At the HSE06 level, Ca incorporated on the Zr sublattice in monoclinic ZrO$_{2}$ in #14 (charge -1, spin 1/2, about C1 symmetry, nucleus: Zr with 7 O at 2.05 to 2.26 Å, 4.77 Å from the atom with the most spin) (remark: this charge is never the stable one; the isotropic part is numerically unsure by about 3 MHz; the isotropic part lacks core polarization) shows a principal ⁹¹Zr hyperfine value (smallest in size) of -0.36 MHz, a principal ⁹¹Zr hyperfine value (middle in size) of -0.39 MHz and a principal ⁹¹Zr hyperfine value (largest in size) of -2.98 MHz.